- Mg2SnS4 (P4122): r2SCAN+rVV10 formation energy from the elements -1.18 eV/atom
- Pd7Hf (Fm-3m, cubic): r²SCAN formation energy from the elements -0.44 eV/atom
- Ga16Cu16TeSe16S15 (P2, monoclinic): r2SCANh formation energy from the elements -0.68 eV/atom
- Ta2Ba4S9 (Imm2, orthorhombic): r²SCAN formation energy from the elements -1.87 eV/atom
- BeZn3O4 (Pmn2_1, orthorhombic): r2SCAN+rVV10 formation energy from the elements -1.98 eV/atom
- Hf3KN4 (R-3m, rhombohedral): r²SCAN formation energy from the elements -1.66 eV/atom
- ilmenite-type MnNiO3: r2SCAN+rVV10 formation energy from the elements -1.81 eV/atom
- WMnLaKO6 (P2_1, monoclinic): HSE06 formation energy from the elements -2.54 eV/atom
- Na3VO4 (Pmn21): r²SCAN formation energy from the elements -2.34 eV/atom; vs observed: Na3VO4 (phase not stated): formation enthalpy -420 kcal/mol (298 K)
- KBiTe2 (Fd-3m): r2SCAN+rVV10 formation energy from the elements -0.71 eV/atom
- TaSc4C4Br (P6_3/mmc, hexagonal): r²SCAN formation energy from the elements -0.93 eV/atom
- PdY8Sr3F32 (Cm, monoclinic): r²SCAN formation energy from the elements -4.18 eV/atom
- Nb13Yb6C18 (R-3m, rhombohedral): r²SCAN formation energy from the elements -0.54 eV/atom
- MgCaCl4 (I4_1/a, tetragonal): r2SCAN+rVV10 formation energy from the elements -2.47 eV/atom
- Sc3Ge6SbTe12 (P-1, triclinic): r2SCAN+rVV10 formation energy from the elements -0.49 eV/atom
- SrTiSiO5 (P21/c): HSE06 formation energy from the elements -3.16 eV/atom
- Pb2Mn3O8 (R-3m): r2SCAN+U+rVV10 formation energy from the elements -1.67 eV/atom
- VRb2Se3 (Cmcm, orthorhombic): r2SCAN+rVV10 formation energy from the elements -1.23 eV/atom
- Ga3Li3N4 (I-42m, tetragonal): HSE06 formation energy from the elements -0.42 eV/atom
- GaAu2Ge3As (Pmma, orthorhombic): r²SCAN formation energy from the elements -0.04 eV/atom
- SnSc2Sm2SiO (C2/m, monoclinic): r²SCAN formation energy from the elements -1.56 eV/atom
- Zn3Zr (Pm-3m, cubic): r²SCAN formation energy from the elements -0.28 eV/atom
- CrB-type YGe: r²SCAN formation energy from the elements -0.98 eV/atom
- NH4Cd2ClF4 (Pnma, orthorhombic): r2SCAN+rVV10 formation energy from the elements -1.60 eV/atom